{"formula": "Re", "sg": "P63/mmc", "case": "H migration by the interstitial mechanism, no tunneling, in the fastest direction, along [001]", "xc": "r2SCAN+rVV10 + harmonic transition-state theory on rescaled r2SCAN geometries and vibrations", "remark": "the same calculation in r2SCAN missed its lab check on activation energies", "base-10 logarithm of the diffusivity D (m²/s) at 100 °C": -13.9, "base-10 logarithm of the diffusivity D (m²/s) at 400 °C": -10.5, "base-10 logarithm of the diffusivity D (m²/s) at 800 °C": -9.0, "activation energy for diffusion from the Arrhenius slope at 400 °C [eV]": 0.56, "log10 of the diffusion pre-exponential factor D0 (m²/s) at 400 °C": -6.3}
{"formula": "NH* dissociation into H* + N* over Si-terminated IrSi(011) (axis order b < a < c)", "xc": "rev-vdW-DF2", "remark": "this method missed its lab check", "forward activation barrier from the adsorbed reactant [eV]": 1.49}
{"formula": "H-terminated Si(001)-(2×1) under −3.0% biaxial strain", "case": "reaction H* + H* → H2(g) (recombinative desorption) at neighbouring atoms of two dimers in one row (Si-H and Si-H), lateral cell area of 2.22 nm²", "xc": "HSE06-D3(BJ)//r2SCAN+rVV10", "remark": "not checked against measurements", "energy change of reaction, final state = separated products [eV]": 2.37, "reaction energy, final state = products on the surface before desorption [eV]": 2.30, "energy needed to release the adsorbed product into the gas phase [eV]": 0.08}
{"formula": "elementary step CH3CHCH* + * → CH2CHCH* + H* on CoSi2(111) with Si termination", "xc": "rev-vdW-DF2", "remark": "not checked against measurements", "reaction energy with each species adsorbed separately [eV]": 0.20}
{"formula": "dissociation of WO2Cl into WOCl and O in the gas phase", "xc": "CCSD(T)//ωB97X-D3(BJ)", "remark": "not checked against measurements; some of this molecule's thresholds have a large triples correction", "bond dissociation energy D_0 [eV]": 7.11}
{"formula": "W segregated to the coincidence interface between Ru(0001) and N-terminated TaN(0001) in the WC structure", "case": "area per solute 1.01 nm², supercell with 16:13 surface cells, rotation angle 13.9°, in-plane strains in TaN of 2.2% and 2.2%", "xc": "r2SCAN", "remark": "this method missed its lab check; an idealized interface, with no sites tried inside the TaN; may not be fully relaxed; the fracture surfaces are metastable", "free-surface minus interface segregation energy per solute atom (Rice-Wang, negative = embrittling), with the solute on the TaN fracture surface [eV]": 0.69, "change in Griffith work of interfacial separation due to the solute, per unit area, solute on the TaN free surface after cleavage [J m⁻²]": 0.11}
{"formula": "gas-phase negative ion formation via e⁻ + Sc(SiH3)Cl2 → Sc(SiH3)Cl + Cl⁻", "xc": "PBE0-D3(BJ)//ωB97X-D3(BJ)", "remark": "not checked against measurements", "0 K thermochemical threshold energy [eV]": 1.68}
{"formula": "two-atom system of uncharged Na and Br in free space", "case": "lowest state found, referenced to the free atoms", "xc": "scalar-relativistic MP2", "remark": "not checked against measurements", "interaction potential at an internuclear distance of 1.8 Å [eV]": -0.004, "interaction potential at an internuclear distance of 2 Å [eV]": -2.391}
{"formula": "gas-phase dissociation HfI(NMe2) → HfI + NMe2", "xc": "B2GP-PLYP-D3(BJ)//ωB97X-D3(BJ)", "remark": "not checked against measurements; spin-contaminated", "bond dissociation energy D_0 [eV]": 4.31}
{"formula": "dissociation of AsOCl3 into AsCl3 and O in the gas phase", "xc": "CCSD(T)//ωB97X-D3(BJ)", "remark": "not checked against measurements", "bond dissociation energy D_0 [eV]": 3.13}
{"formula": "ZrSiO4", "sg": "I4_1/amd, tetragonal", "case": "defect pair of the O vacancy and the Si vacancy, most stable geometry for each charge state", "xc": "DD-r2SCAN", "remark": "not checked against measurements", "V_rel (q = -3, EF = VBM) [Å^3]": 8.6, "relaxation volume ΔV_rel of the -3 charge state, Fermi energy at the conduction band edge [Å^3]": -4.3}
{"formula": "Cl_Se in free-standing monolayer 2H-MoSe2", "xc": "HSE06", "remark": "the spin is unsure; such sites, shapes and spins missed their lab check", "spin magnetic moment per supercell, charge state -1 [Bohr magnetons]": 2}
{"formula": "clean TiN(100)", "case": "reaction InCp → In* + C5H5* (InCp = (cyclopentadienyl)indium), lateral cell area 1.16 nm², under 10 Pa of gas", "xc": "transition-state theory on rev-vdW-DF2//r2SCAN+rVV10", "remark": "this method missed its lab check on sticking probabilities; a lower path may exist; its electronic state is in doubt; the product can fall back, so it assumes a further step that takes 1 s", "log10 of net reaction events per site per second at 150 °C, disregarding competing reactions": -1.1, "log10 of net reaction events per site per second at 250 °C, disregarding competing reactions": -3.2, "log10 of net reaction events per site per second at 350 °C, disregarding competing reactions": -4.6, "log10 of net reaction events per site per second at 450 °C, disregarding competing reactions": -5.6}
{"formula": "reaction NiCp(NO)(g) + 2 SiH4(g) → NiSi2(s) + CpH(g) + 7/2 H2(g) + NO(g)", "xc": "ωB97M-V with measured sublimation enthalpies and rev-vdW-DF2's formation energy of the solid", "remark": "this method missed its lab check", "reaction enthalpy at 298 K [eV]": -1.92}
{"formula": "near-surface diffusion of Si deeper into Al/Ni-terminated NiAl(110)", "case": "1.4 Si atoms/nm², from its most stable site on the surface to that 2.15 to 4.3 Å deep", "xc": "BEEF-vdW + harmonic transition-state theory on rescaled rev-vdW-DF2 geometries and vibrations", "remark": "not checked against measurements", "decimal logarithm of the rate constant k in reciprocal seconds at 200 °C": -29.2, "decimal logarithm of the rate constant k in reciprocal seconds at 300 °C": -22.0, "decimal logarithm of the rate constant k in reciprocal seconds at 400 °C": -16.9}
{"formula": "I⁻ + Si channel in DEA to gaseous SiI", "xc": "B2GP-PLYP-D3(BJ)//ωB97X-D3(BJ)", "remark": "not checked against measurements", "0 K thermochemical threshold energy [eV]": 0.11}
{"formula": "reaction Co(iPr-amd)* → Co(CH3CH(CH2)NC(CH3)NCH(CH3)CH3)* + H* on Co(0001)", "case": "iPr-amd: N,N'-diisopropylacetamidinate", "xc": "harmonic transition-state theory on rev-vdW-DF2", "remark": "this method missed its lab check on barriers", "lg(k_fwd/s⁻¹) at 200 °C": 5.3, "lg(k_fwd/s⁻¹) at 300 °C": 6.7, "lg(k_fwd/s⁻¹) at 400 °C": 7.7, "log10 of the reverse rate constant in s⁻¹ at 300 °C, per site at unit coverages": 5.2}
{"formula": "amorphous 1:3:2 indium-gallium-zinc oxide", "case": "O atom (bonded to 2 Ga and 2 Zn at 1.90 to 2.03 Å), pristine, quenched model 7", "xc": "r2SCAN with semicore states", "remark": "such values missed their lab check; a learned potential made the glass", "¹⁷O QCC (C_Q) [MHz]": -2.04}
{"formula": "organosilicate glass (SiCOH) with two methyl groups to three Si (modelled as Si27C18O45H54)", "case": "reaction Si-CH3 + H2O → Si-OH + CH4 of one molecule with one Si-CH3 bond, at one 1.83 Å bond picked for a low transition state, with the attacked Si bonded to 3 O and 1 C, and the leaving C to 3 H and 1 Si at angles of 110°, 111° and 113° to the bond", "xc": "transition-state theory on r2SCAN+rVV10", "remark": "not checked against measurements; the glass is a bond-switching model; may be several orders of magnitude too high; no tunnelling or back reaction", "log₁₀ k (k in s⁻¹, from the reactant complex, 25 °C)": -19.5, "log₁₀ of the pseudo-first-order rate constant per bond in s⁻¹, in equilibrium with gas at 1 bar and 25 °C": -20.2}
{"formula": "a-SiO2 with a surface OH coverage of 4.1 per nm²", "case": "reaction CF3COOH → O2CCF3* + H* (opening one of the surface's Si-O bonds), slab cell with a surface area of 1.45 nm²", "xc": "r2SCAN+rVV10", "remark": "not checked against measurements; one patch of a glass that a learned potential made; the slab has a lower form", "adsorbed-product state energy with respect to the isolated reactants (with annealing of the surface) [eV]": -0.63}
{"formula": "(Ba, Mo)-codoped t-HfO2 (P42/nmc) with dopants on 6.25% and 6.25% of cation sites, respectively", "case": "0 GPa, Hf28Ba2Mo2O64 quasirandom supercell, single configuration", "xc": "r2SCAN", "remark": "not checked against measurements; the tetragonal cell is distorted, and is tetragonal only on average", "min(apc, bpc, cpc) [Å]": 5.130, "length of the middle pseudocubic axis [Å]": 5.154, "max(apc, bpc, cpc) [Å]": 5.231}
{"formula": "H interstitial in 3:1:1 (In:Ga:Zn) amorphous In-Ga-Zn oxide", "case": "168-atom supercell, sample 3, EF at the CBM, referenced to ½H2", "xc": "HSE06 (relaxed in HSE06)", "remark": "a learned potential made the glass; the activation energy is too high, to judge by measurements; corrected for the glass's own relaxation", "formation energy of the most stable site plus percolation barrier for migration, charge +1 [eV]": 0.12}
{"formula": "the aqueous equilibrium [Sn(OH)4(H2O)2] ⇌ [Sn(OH)5(H2O)]⁻ + H⁺", "xc": "LC-ωPBE-D3(BJ)/SMD//B3LYP-D4 with no outer waters and a literature proton hydration energy", "remark": "the same calculation in ωB97M-V/SMD missed its lab check; the method's mean absolute error on like measurements is 4.1 log units", "negative base-10 logarithm of the acid dissociation constant at 25 °C": 7.3}
{"formula": "gas-phase formation of Ta(NH2NH)F4 and HF from TaF5 and N2H4 by protonolysis", "xc": "CCSD(T)//ωB97X-D3(BJ)", "remark": "the same calculation in ωB97M-V missed its lab check on transition metals' reaction enthalpies", "heat of reaction ΔH at 298 K [kJ mol⁻¹]": 21.3}
{"formula": "ruthenium (0001) surface, bare before adsorption, with 1.3 × 10¹⁴ Br atoms/cm² adsorbed", "case": "reaction Br(g) → Br(surface), A = 0.76 nm² per surface cell", "xc": "r2SCAN+rVV10", "remark": "this method missed its lab check", "mean differential reaction energy over the range from zero to this coverage [eV]": -3.92}
{"formula": "C-type Y2O3", "case": "defect pair of the O vacancy and the Y vacancy, most stable geometry for each charge state", "xc": "DD-r2SCAN", "remark": "the supercell may bias an open shell's anisotropy; not checked against measurements", "lowest (most negative or least positive) strain derivative of the formation energy among defect orientations, (001) biaxial tension, charge state -2, Fermi level at the valence band maximum [meV/%]": -112, "largest (most positive) strain derivative of the formation energy among defect orientations, (001) biaxial tension, charge state -2, Fermi level at the valence band maximum [meV/%]": -76, "strain derivative of the defect formation energy for uniaxial stress along [110] (tensile strain positive), charge state -2, EF at the VBM, minimum over defect orientations [meV/%]": -87, "upper limit over orientations of the formation energy vs. tensile strain slope, uniaxial stress along [110], charge -2, Fermi energy at the valence band edge [meV/%]": 9}
{"formula": "CF4 adsorbed on the clean m-ZrO2(-111) surface", "case": "adsorbed as the whole molecule, 0.75 per square nanometre", "xc": "HSE06-D3//r2SCAN+rVV10", "remark": "not checked against measurements", "adsorption energy, defined as E(adsorbate/surface) − E(surface) − E(free adsorbate) [eV]": -0.29}
{"formula": "gaseous Si(CH2tBu)F3⁻", "case": "doublet, anion of: trifluoro(neopentyl)silane", "xc": "ωB97X-D3(BJ)", "remark": "the ion is at best metastable", "Hirshfeld atomic charge of Si [e]": 0.19, "Hirshfeld charge on the neopentyl ligand [e]": -0.30, "Hirshfeld q_min(F) [e]": -0.31, "highest Hirshfeld charge on any F atom [e]": -0.28, "Hirshfeld spin density on Si": 0.66, "Hirshfeld spin population on the neopentyl ligand": 0.11}
{"formula": "gaseous Hf(CH3)Cl3", "xc": "ωB97X-D3(BJ)", "dipole moment [D]": 1.23}
{"formula": "Si2ON2", "sg": "Cmc21", "case": "S on N's site", "xc": "r2SCAN with HSE06 band edges", "remark": "a charge may not be stable; the host's gap may be too narrow; the carriers probably lie mostly on the host's atoms; this method missed its lab check", "transition level ε(1−/2−) measured from the VBM [eV]": 5.59, "transition level ε(1−/2−) measured down from the CBM [eV]": 1.02}
{"formula": "gas-phase dissociation ZnEt(NEtMe)⁺ → Zn(NEtMe)⁺ + C2H5", "xc": "ωB97M-V//ωB97X-D3(BJ)", "remark": "not checked against measurements", "energy of dissociation at 0 K [eV]": 3.00}
{"formula": "clean (001) surface of silicon with 2×1 periodicity", "case": "reaction PH3(g) → PH2* + H* (dissociative adsorption; PH2 goes to the Si atom and H to the C atom) at the two atoms of one dimer (bare Si and bare C), lateral cell area of 2.36 nm²", "xc": "HSE06-D3(BJ)//r2SCAN+rVV10", "remark": "not checked against measurements; the adsorbed state is at another site", "adsorption energy before reaction, E(adsorbed) − E(separated) [eV]": -1.41}